Relaxed structures from a DFT study of Ta at the coincidence interface of Ir(111) with bcc Ta(110)

They can include metastable forms and reference structures, such as a clean host or a free molecule. Learned potentials proposed many of the starting structures, and made any amorphous part.

A periodic cell (Ir71Ta41), relaxed in r2SCAN with the first 22 atoms held:
112
Lattice="-4.078 7.0634 0 -6.7967 -7.0634 0 -0.947 -0.6161 22.7645" pbc="T T T"
Ta -8.378 -6.227 19.543
Ta -6.576 -2.019 19.515
Ta -7.019 0.836 19.543
Ta -5.216 5.044 19.515
Ta -5.884 -4.932 19.557
Ta -8.95 -3.5 19.553
Ta -9.434 -0.747 19.55
Ta -3.997 -0.747 19.55
Ta -4.524 2.131 19.557
Ta -7.591 3.563 19.553
Ir -7.077 -4.745 21.827
Ir -8.327 -2.372 21.829
Ir -5.56 -2.445 21.777
Ir -2.89 -2.372 21.829
Ir -2.92 2.25 21.818
Ir -8.357 2.25 21.818
Ir -5.717 2.318 21.827
Ir -4.201 4.618 21.777
Ir -7.022 -0.145 21.869
Ir -1.585 -0.145 21.869
Ir -9.772 0.006 21.919
Ir -4.335 0.006 21.919
Ir -7.442 -4.964 1.341
Ir -8.764 -2.606 1.337
Ir -6.06 -2.574 1.308
Ir -3.325 -2.606 1.335
Ir -10.142 -0.254 1.338
Ir -4.704 -0.25 1.343
Ir -6.075 2.101 1.34
Ir -4.699 4.487 1.312
Ir -7.455 -0.217 1.353
Ir -2.018 -0.216 1.352
Ir -8.812 2.157 1.353
Ir -3.377 2.155 1.357
Ir -4.714 -3.372 3.529
Ir -7.456 1.349 3.527
Ir -1.99 1.35 3.532
Ir -6.081 -5.733 3.552
Ir -7.42 -3.367 3.551
Ir -8.791 -1.022 3.553
Ir -6.078 -1.014 3.552
Ir -3.36 -1.023 3.551
Ir -4.721 1.332 3.556
Ir -6.067 3.688 3.555
Ir -3.354 3.701 3.556
Ir -4.722 6.045 3.552
Ir -8.79 -4.155 5.769
Ir -6.068 -4.165 5.765
Ir -10.155 -1.796 5.773
Ir -7.43 -1.803 5.766
Ir -4.72 -1.796 5.767
Ir -2.002 -1.81 5.775
Ir -8.793 0.546 5.763
Ir -6.073 0.541 5.785
Ir -3.365 0.534 5.769
Ir -0.654 0.552 5.763
Ir -7.435 2.906 5.766
Ir -4.714 2.901 5.769
Ir -7.451 -4.945 7.976
Ir -6.062 -2.607 7.962
Ir -8.8 -2.548 7.978
Ir -3.383 -2.542 7.986
Ir -7.459 -0.252 8.003
Ir -10.183 -0.212 7.986
Ta -4.75 -0.209 8.028
Ir -2.001 -0.236 8
Ir -8.771 2.095 7.959
Ir -6.058 2.125 7.972
Ir -3.344 2.088 7.965
Ir -4.701 4.46 7.964
Ir -4.693 -3.435 10.162
Ir -7.451 -3.303 10.2
Ir -3.334 3.638 10.162
Ir -6.081 3.775 10.216
Ir -6.101 -5.686 10.258
Ir -6.155 -1.075 10.271
Ir -8.894 -0.985 10.318
Ir -3.463 -0.994 10.33
Ir -7.378 1.317 10.257
Ir -1.953 1.308 10.268
Ir -4.739 1.409 10.29
Ir -4.776 5.996 10.262
Ta -7.414 -4.278 12.538
Ta -4.996 -2.694 12.541
Ta -10.926 0.057 12.533
Ta -5.472 0.05 12.536
Ta -8.561 1.493 12.526
Ta -3.113 1.496 12.547
Ta -6.062 2.782 12.55
Ta -3.643 4.368 12.543
Ta -7.868 -1.423 12.581
Ta -2.424 -1.422 12.589
Ta -5.924 -4.905 14.89
Ta -8.918 -3.486 14.863
Ta -6.459 -2.083 14.899
Ta -9.443 -0.662 14.903
Ta -4.005 -0.666 14.91
Ta -7.02 0.756 14.89
Ta -1.583 0.753 14.893
Ta -4.564 2.16 14.898
Ta -7.56 3.575 14.866
Ta -5.097 4.981 14.905
Ta -7.414 -4.2 17.195
Ta -4.994 -2.78 17.185
Ta -7.977 -1.36 17.189
Ta -2.539 -1.36 17.194
Ta -10.951 0.044 17.224
Ta -5.516 0.044 17.226
Ta -8.514 1.462 17.195
Ta -3.077 1.463 17.199
Ta -6.056 2.863 17.199
Ta -3.634 4.284 17.186

A periodic cell (Ir71Ta41), relaxed in r2SCAN with the first 22 atoms held:
112
Lattice="-4.078 7.0634 0 -6.7967 -7.0634 0 -0.947 -0.6161 22.7645" pbc="T T T"
Ta -8.378 -6.227 19.543
Ta -6.576 -2.019 19.515
Ta -7.019 0.836 19.543
Ta -5.216 5.044 19.515
Ta -5.884 -4.932 19.557
Ta -8.95 -3.5 19.553
Ta -9.434 -0.747 19.55
Ta -3.997 -0.747 19.55
Ta -4.524 2.131 19.557
Ta -7.591 3.563 19.553
Ir -7.077 -4.745 21.827
Ir -8.327 -2.372 21.829
Ir -5.56 -2.445 21.777
Ir -2.89 -2.372 21.829
Ir -2.92 2.25 21.818
Ir -8.357 2.25 21.818
Ir -5.717 2.318 21.827
Ir -4.201 4.618 21.777
Ir -7.022 -0.145 21.869
Ir -1.585 -0.145 21.869
Ir -9.772 0.006 21.919
Ir -4.335 0.006 21.919
Ir -7.433 -4.963 1.339
Ir -8.762 -2.606 1.333
Ir -6.055 -2.575 1.311
Ir -3.323 -2.608 1.337
Ir -10.14 -0.255 1.334
Ir -4.702 -0.253 1.337
Ir -6.077 2.102 1.341
Ir -4.697 4.488 1.313
Ir -7.453 -0.215 1.357
Ir -2.017 -0.217 1.354
Ir -8.806 2.154 1.355
Ir -3.374 2.153 1.356
Ir -6.088 -5.725 3.528
Ir -7.421 -3.387 3.525
Ir -8.789 -1.025 3.549
Ir -4.702 1.341 3.527
Ir -4.71 -3.363 3.558
Ir -6.077 -1.018 3.552
Ir -3.357 -1.026 3.553
Ir -7.438 1.338 3.556
Ir -2.001 1.337 3.555
Ir -6.061 3.685 3.554
Ir -3.345 3.706 3.557
Ir -4.711 6.045 3.553
Ir -7.438 -6.503 5.766
Ir -8.783 -4.159 5.773
Ir -6.069 -4.165 5.762
Ir -10.145 -1.796 5.765
Ir -7.434 -1.798 5.769
Ir -4.717 -1.803 5.771
Ir -1.991 -1.805 5.773
Ir -8.787 0.534 5.769
Ir -6.087 0.548 5.772
Ir -3.361 0.534 5.758
Ir -7.431 2.904 5.776
Ir -4.701 2.899 5.763
Ir -7.419 -4.922 7.978
Ir -8.8 -2.565 7.982
Ir -6.06 -2.582 7.959
Ir -3.366 -2.575 7.978
Ir -10.189 -0.222 7.978
Ta -7.443 -0.249 8.044
Ir -4.733 -0.208 7.978
Ir -2.007 -0.247 8.005
Ir -8.754 2.066 7.966
Ir -6.063 2.144 7.973
Ir -3.35 2.065 7.964
Ir -4.677 4.471 7.962
Ir -4.676 -3.438 10.161
Ir -7.424 -3.294 10.215
Ir -3.326 3.611 10.16
Ir -6.066 3.766 10.21
Ir -6.08 -5.687 10.276
Ir -6.101 -1.087 10.276
Ir -8.907 -1.014 10.319
Ir -3.444 -1.002 10.303
Ir -7.369 1.329 10.288
Ir -1.932 1.303 10.254
Ir -4.74 1.362 10.277
Ir -4.762 5.996 10.252
Ta -7.432 -4.279 12.543
Ta -5.015 -2.7 12.546
Ta -10.949 0.059 12.535
Ta -5.502 0.071 12.55
Ta -3.131 1.493 12.528
Ta -3.662 4.366 12.535
Ta -7.863 -1.418 12.576
Ta -2.445 -1.421 12.575
Ta -8.579 1.486 12.551
Ta -6.071 2.792 12.551
Ta -5.934 -4.903 14.894
Ta -8.93 -3.485 14.861
Ta -6.469 -2.082 14.901
Ta -9.452 -0.663 14.901
Ta -4.014 -0.661 14.907
Ta -7.033 0.759 14.903
Ta -1.596 0.759 14.892
Ta -4.572 2.16 14.894
Ta -7.572 3.579 14.87
Ta -5.11 4.983 14.897
Ta -7.421 -4.198 17.196
Ta -4.999 -2.779 17.187
Ta -7.983 -1.361 17.191
Ta -2.544 -1.359 17.19
Ta -10.957 0.045 17.223
Ta -5.52 0.045 17.227
Ta -8.521 1.463 17.2
Ta -3.082 1.464 17.196
Ta -6.06 2.865 17.198
Ta -3.638 4.284 17.183

A periodic cell (Ir71Ta41), relaxed in r2SCAN with the first 22 atoms held:
112
Lattice="-4.078 7.0634 0 -6.7967 -7.0634 0 -0.947 -0.6161 22.7645" pbc="T T T"
Ta -8.378 -6.227 19.543
Ta -6.576 -2.019 19.515
Ta -7.019 0.836 19.543
Ta -5.216 5.044 19.515
Ta -5.884 -4.932 19.557
Ta -8.95 -3.5 19.553
Ta -9.434 -0.747 19.55
Ta -3.997 -0.747 19.55
Ta -4.524 2.131 19.557
Ta -7.591 3.563 19.553
Ir -7.077 -4.745 21.827
Ir -8.327 -2.372 21.829
Ir -5.56 -2.445 21.777
Ir -2.89 -2.372 21.829
Ir -2.92 2.25 21.818
Ir -8.357 2.25 21.818
Ir -5.717 2.318 21.827
Ir -4.201 4.618 21.777
Ir -7.022 -0.145 21.869
Ir -1.585 -0.145 21.869
Ir -9.772 0.006 21.919
Ir -4.335 0.006 21.919
Ir -7.431 -4.969 1.341
Ir -8.758 -2.611 1.334
Ir -6.057 -2.581 1.314
Ir -3.317 -2.612 1.334
Ir -10.134 -0.255 1.337
Ir -4.698 -0.255 1.333
Ir -6.07 2.094 1.339
Ir -4.689 4.484 1.309
Ir -7.449 -0.217 1.356
Ir -2.01 -0.216 1.353
Ir -8.805 2.147 1.357
Ir -3.367 2.149 1.362
Ir -7.397 -3.371 3.523
Ir -3.345 -1.046 3.526
Ir -6.065 3.692 3.523
Ir -6.071 -5.736 3.555
Ir -4.701 -3.369 3.554
Ir -8.783 -1.034 3.553
Ir -6.062 -1.02 3.555
Ir -7.426 1.334 3.557
Ir -4.706 1.327 3.551
Ir -1.995 1.333 3.556
Ir -3.34 3.697 3.556
Ir -4.709 6.038 3.555
Ir -7.435 -6.522 5.773
Ir -8.787 -4.165 5.775
Ir -6.061 -4.172 5.76
Ir -10.141 -1.806 5.774
Ir -7.413 -1.814 5.77
Ir -4.696 -1.81 5.768
Ir -1.981 -1.814 5.77
Ir -8.783 0.53 5.77
Ir -6.068 0.548 5.765
Ir -3.35 0.544 5.778
Ir -7.413 2.908 5.764
Ir -4.693 2.892 5.761
Ir -7.409 -4.93 7.98
Ir -8.776 -2.575 7.978
Ir -6.045 -2.643 7.964
Ir -3.34 -2.579 7.978
Ir -10.169 -0.227 7.981
Ir -7.418 -0.23 8.004
Ir -4.734 -0.228 7.978
Ir -2.004 -0.235 8.012
Ir -8.76 2.079 7.96
Ir -6.06 2.122 7.976
Ta -3.321 2.074 8.006
Ir -4.652 4.422 7.962
Ir -4.651 -3.457 10.16
Ir -7.407 -3.313 10.216
Ir -6.099 -1.078 10.246
Ir -3.28 3.604 10.206
Ir -6.035 3.756 10.207
Ir -6.067 -5.707 10.273
Ir -8.86 -1.001 10.27
Ir -3.431 -1.012 10.282
Ir -7.352 1.289 10.288
Ir -4.722 1.348 10.278
Ir -1.895 1.277 10.301
Ir -4.726 5.981 10.254
Ta -5.029 -2.683 12.526
Ta -10.96 0.082 12.54
Ta -5.535 0.069 12.536
Ta -8.578 1.506 12.54
Ta -3.151 1.507 12.537
Ta -6.084 2.805 12.547
Ta -7.444 -4.259 12.553
Ta -7.894 -1.412 12.565
Ta -2.447 -1.409 12.563
Ta -3.674 4.391 12.562
Ta -5.939 -4.894 14.898
Ta -8.945 -3.471 14.871
Ta -6.478 -2.07 14.892
Ta -9.462 -0.651 14.902
Ta -4.025 -0.649 14.894
Ta -7.039 0.768 14.896
Ta -1.605 0.769 14.896
Ta -4.583 2.175 14.899
Ta -7.583 3.592 14.865
Ta -5.124 4.997 14.903
Ta -7.424 -4.192 17.198
Ta -5.004 -2.772 17.181
Ta -7.984 -1.354 17.192
Ta -2.55 -1.354 17.189
Ta -10.963 0.051 17.224
Ta -5.524 0.05 17.223
Ta -8.523 1.468 17.198
Ta -3.087 1.469 17.197
Ta -6.065 2.872 17.199
Ta -3.644 4.291 17.188

A periodic cell (Ir71Ta41), relaxed in r2SCAN with the first 22 atoms held:
112
Lattice="-4.078 7.0634 0 -6.7967 -7.0634 0 -0.947 -0.6161 22.7645" pbc="T T T"
Ta -8.378 -6.227 19.543
Ta -6.576 -2.019 19.515
Ta -7.019 0.836 19.543
Ta -5.216 5.044 19.515
Ta -5.884 -4.932 19.557
Ta -8.95 -3.5 19.553
Ta -9.434 -0.747 19.55
Ta -3.997 -0.747 19.55
Ta -4.524 2.131 19.557
Ta -7.591 3.563 19.553
Ir -7.077 -4.745 21.827
Ir -8.327 -2.372 21.829
Ir -5.56 -2.445 21.777
Ir -2.89 -2.372 21.829
Ir -2.92 2.25 21.818
Ir -8.357 2.25 21.818
Ir -5.717 2.318 21.827
Ir -4.201 4.618 21.777
Ir -7.022 -0.145 21.869
Ir -1.585 -0.145 21.869
Ir -9.772 0.006 21.919
Ir -4.335 0.006 21.919
Ir -7.428 -4.961 1.346
Ir -8.751 -2.607 1.335
Ir -6.051 -2.574 1.311
Ir -3.32 -2.608 1.337
Ir -10.132 -0.25 1.336
Ir -4.696 -0.249 1.339
Ir -6.07 2.099 1.342
Ir -4.688 4.488 1.309
Ir -7.448 -0.214 1.355
Ir -2.012 -0.211 1.35
Ir -8.803 2.152 1.357
Ir -3.365 2.151 1.354
Ir -4.684 -3.347 3.528
Ir -3.351 3.713 3.527
Ir -4.707 6.032 3.524
Ir -6.069 -5.73 3.554
Ir -7.408 -3.374 3.554
Ir -8.783 -1.026 3.556
Ir -6.064 -1.019 3.554
Ir -3.34 -1.017 3.553
Ir -7.432 1.34 3.558
Ir -4.704 1.336 3.554
Ir -1.989 1.342 3.554
Ir -6.052 3.688 3.551
Ir -7.431 -6.506 5.772
Ir -8.767 -4.163 5.771
Ir -6.062 -4.167 5.771
Ir -10.137 -1.798 5.764
Ir -7.417 -1.804 5.775
Ir -4.696 -1.798 5.771
Ir -1.973 -1.809 5.768
Ir -8.785 0.533 5.773
Ir -3.34 0.542 5.764
Ir -6.069 0.554 5.776
Ir -7.418 2.907 5.76
Ir -4.688 2.909 5.763
Ta -7.412 -4.924 8.015
Ir -8.757 -2.594 7.982
Ir -6.028 -2.605 7.965
Ir -3.354 -2.594 7.976
Ir -10.173 -0.188 7.981
Ir -7.433 -0.242 8.007
Ir -4.71 -0.189 7.984
Ir -1.997 -0.249 8.001
Ir -8.748 2.097 7.961
Ir -6.052 2.145 7.982
Ir -3.325 2.082 7.963
Ir -4.657 4.464 7.96
Ir -4.647 -3.439 10.169
Ir -7.395 -3.262 10.245
Ir -6.098 -1.046 10.245
Ir -3.278 3.63 10.161
Ir -6.036 3.773 10.206
Ir -4.736 6.01 10.243
Ir -6.056 -5.681 10.292
Ir -8.862 -0.982 10.3
Ir -3.431 -0.992 10.278
Ir -7.355 1.311 10.277
Ir -1.924 1.3 10.292
Ir -4.708 1.386 10.286
Ta -7.458 -4.316 12.549
Ta -5.059 -2.708 12.531
Ta -10.967 0.034 12.545
Ta -5.538 0.054 12.537
Ta -8.579 1.473 12.549
Ta -6.104 2.781 12.54
Ta -3.693 4.354 12.532
Ta -7.903 -1.44 12.582
Ta -2.471 -1.431 12.565
Ta -3.165 1.481 12.553
Ta -5.948 -4.915 14.899
Ta -8.952 -3.497 14.867
Ta -6.488 -2.092 14.899
Ta -9.471 -0.673 14.907
Ta -4.036 -0.67 14.9
Ta -7.05 0.748 14.894
Ta -1.613 0.749 14.897
Ta -4.597 2.152 14.897
Ta -7.594 3.57 14.865
Ta -5.131 4.975 14.895
Ta -7.429 -4.203 17.2
Ta -5.008 -2.782 17.184
Ta -7.993 -1.367 17.192
Ta -2.555 -1.364 17.189
Ta -10.966 0.04 17.225
Ta -5.529 0.039 17.224
Ta -8.528 1.459 17.198
Ta -3.091 1.46 17.198
Ta -6.069 2.862 17.195
Ta -3.649 4.281 17.184

A periodic cell (Ir71Ta41), relaxed in r2SCAN with the first 22 atoms held:
112
Lattice="-4.078 7.0634 0 -6.7967 -7.0634 0 -0.947 -0.6161 22.7645" pbc="T T T"
Ta -8.378 -6.227 19.543
Ta -6.576 -2.019 19.515
Ta -7.019 0.836 19.543
Ta -5.216 5.044 19.515
Ta -5.884 -4.932 19.557
Ta -8.95 -3.5 19.553
Ta -9.434 -0.747 19.55
Ta -3.997 -0.747 19.55
Ta -4.524 2.131 19.557
Ta -7.591 3.563 19.553
Ir -7.077 -4.745 21.827
Ir -8.327 -2.372 21.829
Ir -5.56 -2.445 21.777
Ir -2.89 -2.372 21.829
Ir -2.92 2.25 21.818
Ir -8.357 2.25 21.818
Ir -5.717 2.318 21.827
Ir -4.201 4.618 21.777
Ir -7.022 -0.145 21.869
Ir -1.585 -0.145 21.869
Ir -9.772 0.006 21.919
Ir -4.335 0.006 21.919
Ir -7.432 -4.963 1.343
Ir -8.757 -2.611 1.335
Ir -6.053 -2.58 1.31
Ir -3.321 -2.612 1.334
Ir -10.139 -0.252 1.337
Ir -4.697 -0.252 1.338
Ir -6.075 2.101 1.338
Ir -4.695 4.486 1.316
Ir -7.456 -0.217 1.352
Ir -2.012 -0.216 1.354
Ir -8.807 2.152 1.36
Ir -3.367 2.155 1.356
Ir -8.774 -1.019 3.528
Ir -3.361 -1.021 3.529
Ir -4.713 1.315 3.525
Ir -6.053 3.687 3.548
Ir -6.072 -5.737 3.555
Ir -7.418 -3.376 3.553
Ir -4.701 -3.362 3.555
Ir -6.073 -1.023 3.551
Ir -7.429 1.34 3.557
Ir -1.999 1.336 3.561
Ir -3.346 3.702 3.554
Ir -4.71 6.043 3.554
Ir -7.44 -6.516 5.778
Ir -8.785 -4.163 5.771
Ir -6.059 -4.165 5.769
Ir -10.153 -1.805 5.775
Ir -7.429 -1.808 5.763
Ir -4.703 -1.792 5.763
Ir -1.979 -1.814 5.772
Ir -8.787 0.534 5.769
Ir -6.074 0.545 5.771
Ir -3.354 0.536 5.766
Ir -7.419 2.906 5.762
Ir -4.705 2.906 5.768
Ir -7.424 -4.929 7.977
Ir -8.782 -2.569 7.985
Ir -6.04 -2.61 7.961
Ir -3.369 -2.582 7.972
Ir -7.455 -0.265 8.008
Ir -1.992 -0.272 8.011
Ir -10.173 -0.215 7.984
Ir -4.729 -0.213 7.982
Ir -8.747 2.106 7.963
Ir -6.06 2.14 7.969
Ir -3.338 2.11 7.956
Ta -4.678 4.454 8.005
Ir -4.666 -3.445 10.168
Ir -7.401 -3.307 10.211
Ir -6.105 -1.067 10.242
Ir -3.272 3.611 10.201
Ir -6.067 3.764 10.233
Ir -6.078 -5.694 10.272
Ir -8.875 -0.998 10.296
Ir -3.425 -0.995 10.29
Ir -7.361 1.304 10.269
Ir -1.916 1.305 10.27
Ir -4.718 1.38 10.27
Ir -4.74 6.002 10.269
Ta -7.459 -4.272 12.548
Ta -5.04 -2.706 12.537
Ta -5.524 0.049 12.532
Ta -10.98 0.082 12.549
Ta -8.587 1.478 12.535
Ta -3.152 1.485 12.532
Ta -3.707 4.384 12.547
Ta -7.897 -1.433 12.568
Ta -2.469 -1.429 12.579
Ta -6.096 2.767 12.559
Ta -5.946 -4.909 14.894
Ta -8.952 -3.483 14.865
Ta -6.484 -2.085 14.896
Ta -9.471 -0.662 14.901
Ta -4.033 -0.667 14.906
Ta -7.043 0.752 14.892
Ta -1.614 0.757 14.896
Ta -4.586 2.155 14.895
Ta -7.59 3.571 14.871
Ta -5.131 4.98 14.907
Ta -7.428 -4.199 17.196
Ta -5.008 -2.782 17.184
Ta -7.991 -1.361 17.189
Ta -2.553 -1.362 17.193
Ta -10.965 0.043 17.224
Ta -5.528 0.041 17.224
Ta -8.526 1.461 17.197
Ta -3.089 1.462 17.198
Ta -6.067 2.862 17.199
Ta -3.647 4.285 17.186

A periodic cell (Ir71Ta41), relaxed in r2SCAN with the first 22 atoms held:
112
Lattice="-4.078 7.0634 0 -6.7967 -7.0634 0 -0.947 -0.6161 22.7645" pbc="T T T"
Ta -8.378 -6.227 19.543
Ta -6.576 -2.019 19.515
Ta -7.019 0.836 19.543
Ta -5.216 5.044 19.515
Ta -5.884 -4.932 19.557
Ta -8.95 -3.5 19.553
Ta -9.434 -0.747 19.55
Ta -3.997 -0.747 19.55
Ta -4.524 2.131 19.557
Ta -7.591 3.563 19.553
Ir -7.077 -4.745 21.827
Ir -8.327 -2.372 21.829
Ir -5.56 -2.445 21.777
Ir -2.89 -2.372 21.829
Ir -2.92 2.25 21.818
Ir -8.357 2.25 21.818
Ir -5.717 2.318 21.827
Ir -4.201 4.618 21.777
Ir -7.022 -0.145 21.869
Ir -1.585 -0.145 21.869
Ir -9.772 0.006 21.919
Ir -4.335 0.006 21.919
Ir -7.437 -4.962 1.341
Ir -8.763 -2.608 1.341
Ir -6.057 -2.578 1.31
Ir -3.327 -2.611 1.336
Ir -10.139 -0.253 1.335
Ir -4.708 -0.253 1.337
Ir -6.079 2.101 1.343
Ir -4.699 4.484 1.309
Ir -7.458 -0.214 1.354
Ir -2.018 -0.214 1.353
Ir -8.813 2.152 1.359
Ir -3.376 2.155 1.355
Ir -6.067 -1.012 3.529
Ir -2.007 1.322 3.53
Ir -4.73 6.05 3.525
Ir -6.082 -5.733 3.558
Ir -7.427 -3.375 3.551
Ir -4.716 -3.362 3.554
Ir -8.795 -1.026 3.552
Ir -3.36 -1.03 3.552
Ir -7.443 1.335 3.559
Ir -4.718 1.336 3.555
Ir -6.062 3.69 3.552
Ir -3.352 3.704 3.551
Ir -8.794 -4.154 5.766
Ir -6.073 -4.167 5.77
Ir -10.148 -1.807 5.771
Ir -7.442 -1.811 5.774
Ir -4.723 -1.799 5.76
Ir -1.991 -1.797 5.764
Ir -8.802 0.532 5.773
Ir -6.086 0.55 5.773
Ir -3.357 0.532 5.769
Ir -0.653 0.551 5.77
Ir -7.431 2.907 5.772
Ir -4.707 2.901 5.759
Ir -7.445 -4.895 7.974
Ta -8.809 -2.57 8.02
Ir -6.042 -2.6 7.956
Ir -3.369 -2.568 7.98
Ir -10.17 -0.236 7.983
Ir -7.456 -0.246 8.015
Ir -4.762 -0.235 7.984
Ir -2.007 -0.24 8.009
Ir -8.778 2.087 7.961
Ir -3.342 2.086 7.954
Ir -6.058 2.159 7.976
Ir -4.704 4.446 7.96
Ir -4.688 -3.443 10.165
Ir -7.422 -3.301 10.233
Ir -3.351 3.618 10.191
Ir -6.083 3.77 10.212
Ir -6.093 -5.684 10.267
Ir -6.132 -1.071 10.264
Ir -8.888 -0.968 10.335
Ir -3.453 -0.997 10.293
Ir -7.377 1.319 10.258
Ir -1.937 1.319 10.259
Ir -4.74 1.37 10.261
Ir -4.758 5.997 10.256
Ta -5 -2.692 12.542
Ta -10.936 0.051 12.535
Ta -5.5 0.06 12.531
Ta -8.563 1.496 12.531
Ta -3.127 1.492 12.53
Ta -6.06 2.793 12.544
Ta -7.419 -4.289 12.558
Ta -7.863 -1.434 12.588
Ta -2.438 -1.417 12.568
Ta -3.638 4.373 12.561
Ta -5.925 -4.905 14.897
Ta -8.921 -3.489 14.871
Ta -6.459 -2.08 14.903
Ta -9.449 -0.663 14.908
Ta -4.01 -0.661 14.902
Ta -7.028 0.757 14.89
Ta -1.591 0.758 14.895
Ta -4.568 2.16 14.891
Ta -7.565 3.577 14.867
Ta -5.11 4.983 14.899
Ta -7.417 -4.199 17.199
Ta -4.995 -2.779 17.186
Ta -7.979 -1.359 17.192
Ta -2.542 -1.359 17.19
Ta -10.955 0.044 17.226
Ta -5.518 0.044 17.224
Ta -8.517 1.463 17.198
Ta -3.082 1.463 17.198
Ta -6.058 2.865 17.196
Ta -3.636 4.285 17.186

A periodic cell (Ir71Ta41), relaxed in r2SCAN with the first 22 atoms held:
112
Lattice="-4.078 7.0634 0 -6.7967 -7.0634 0 -0.947 -0.6161 22.7645" pbc="T T T"
Ta -8.378 -6.227 19.543
Ta -6.576 -2.019 19.515
Ta -7.019 0.836 19.543
Ta -5.216 5.044 19.515
Ta -5.884 -4.932 19.557
Ta -8.95 -3.5 19.553
Ta -9.434 -0.747 19.55
Ta -3.997 -0.747 19.55
Ta -4.524 2.131 19.557
Ta -7.591 3.563 19.553
Ir -7.077 -4.745 21.827
Ir -8.327 -2.372 21.829
Ir -5.56 -2.445 21.777
Ir -2.89 -2.372 21.829
Ir -2.92 2.25 21.818
Ir -8.357 2.25 21.818
Ir -5.717 2.318 21.827
Ir -4.201 4.618 21.777
Ir -7.022 -0.145 21.869
Ir -1.585 -0.145 21.869
Ir -9.772 0.006 21.919
Ir -4.335 0.006 21.919
Ir -7.43 -4.966 1.338
Ir -8.757 -2.611 1.336
Ir -6.052 -2.579 1.31
Ir -3.319 -2.61 1.335
Ir -10.134 -0.254 1.337
Ir -4.699 -0.255 1.334
Ir -6.073 2.098 1.339
Ir -4.693 4.486 1.31
Ir -7.451 -0.217 1.354
Ir -2.013 -0.217 1.355
Ir -3.369 2.149 1.36
Ir -8.806 2.152 1.355
Ir -6.066 -5.734 3.548
Ir -7.41 -3.377 3.546
Ir -6.068 -1.025 3.545
Ir -3.348 -1.032 3.546
Ir -4.712 1.33 3.546
Ir -1.995 1.335 3.541
Ir -6.056 3.686 3.547
Ir -3.344 3.703 3.547
Ir -4.708 6.039 3.547
Ir -4.703 -3.365 3.55
Ir -8.784 -1.029 3.552
Ir -7.433 1.336 3.551
Ir -8.781 -4.181 5.729
Ir -6.058 0.555 5.735
Ir -0.648 0.55 5.742
Ir -6.058 -4.172 5.768
Ir -10.142 -1.802 5.761
Ir -7.423 -1.811 5.767
Ir -4.708 -1.806 5.768
Ir -1.981 -1.81 5.769
Ir -8.782 0.529 5.763
Ir -3.349 0.528 5.754
Ir -7.419 2.899 5.769
Ir -4.695 2.898 5.759
Ir -7.423 -4.929 7.971
Ir -8.795 -2.593 7.97
Ir -6.042 -2.622 7.97
Ir -3.351 -2.579 7.983
Ir -7.424 -0.255 8.002
Ir -10.16 -0.229 7.991
Ir -4.737 -0.221 7.971
Ir -1.999 -0.246 8.001
Ir -8.765 2.085 7.961
Ir -6.059 2.131 7.982
Ir -3.322 2.076 7.953
Ir -4.68 4.445 7.956
Ir -4.668 -3.447 10.167
Ir -7.436 -3.26 10.221
Ta -8.884 -0.97 10.169
Ir -3.321 3.613 10.164
Ir -6.052 3.769 10.21
Ir -6.068 -5.7 10.263
Ir -6.078 -1.07 10.251
Ir -3.43 -0.995 10.296
Ir -7.361 1.282 10.304
Ir -4.729 1.345 10.262
Ir -1.913 1.31 10.26
Ir -4.754 5.983 10.257
Ta -7.426 -4.256 12.546
Ta -5.013 -2.691 12.533
Ta -10.966 0.074 12.541
Ta -5.512 0.071 12.544
Ta -8.578 1.488 12.547
Ta -3.132 1.498 12.524
Ta -6.069 2.797 12.547
Ta -3.653 4.382 12.536
Ta -2.449 -1.421 12.569
Ta -7.864 -1.408 12.652
Ta -5.94 -4.9 14.9
Ta -8.941 -3.489 14.874
Ta -6.483 -2.07 14.893
Ta -9.462 -0.653 14.921
Ta -4.02 -0.655 14.902
Ta -7.032 0.778 14.914
Ta -1.602 0.761 14.898
Ta -4.571 2.166 14.893
Ta -7.573 3.586 14.869
Ta -5.114 4.992 14.901
Ta -7.422 -4.195 17.203
Ta -5.004 -2.775 17.186
Ta -7.988 -1.354 17.199
Ta -2.55 -1.358 17.192
Ta -10.96 0.046 17.226
Ta -5.52 0.046 17.23
Ta -8.522 1.471 17.206
Ta -3.083 1.468 17.195
Ta -6.063 2.867 17.195
Ta -3.643 4.286 17.189
